Calculated properties

Within LDA, a sulfur atom occupying a selenium lattice site (S(Se)) (site 2 of 3) in Pb6Se5Te [Pmmm] (1/20 substitution) (remark: doubtful: it includes the strain energy of another functional's geometry) is found to have a substitution energy of -0.10 eV. Within LDA, In substituting for Mo in A15 Mo3Ge [Pm-3n] (1 in 24) is found to have a N(E) within ~0.4 eV of EF of 0.548 states/eV per atom. Within HSE06, the (1 1 0) Zr5MoRh4 surface [P4/mmm] (thickness t = 4.7 Å) (remark: doubtful: it includes the strain energy of another functional's geometry) is found to have a surface energy σ of 1.71 J/m2. A neutral sulfur-site vacancy (V(S)) (site 4 of 4) in ordered Sn0.2Ge0.8S0.8Se0.2 [Cm] (30-atom supercell) was studied in HSE06, where its theoretical largest eigenvalue gap in the neighborhood of the Fermi level equals 0.523 eV and its theoretical ε(lowest unoccupied) − ε(highest occupied) equals 0.523 eV. Within HSE06, an iron atom occupying a copper lattice site (Fe(Cu)) in Cu2Al3 [P-3m1] (1/12 substitution) (remark: doubtful: it includes the strain energy of another functional's geometry) is found to have a substitution energy of -0.15 eV. A neutral hafnium-site vacancy (v(Hf)) in HfTaVC2 [R3m] (35-atom supercell) was studied in r2SCAN, where its N(E) within ~0.4 eV of EF equals 0.466 states/eV per atom. Within HSE06, the (1 0 0) Fe2Ir5Ni2 surface [C2/m] (thickness t = 10.5 Å) (remark: not the ground state) is found to have a theoretical bandgap of 0.00 eV. 1T-HfTe2 [P-3m1] was studied in optB88-vdW, where its theoretical bandgap equals 0.00 eV.